DFT results

1. trigonal Ge2SbGaTe5 (P3m1), +3% biaxial strain in the (0001) plane, other dimensions held: LDA strain energy Es 16.12 meV/atom, half-trace of the in-plane stress tensor (compression negative) 3.007 GPa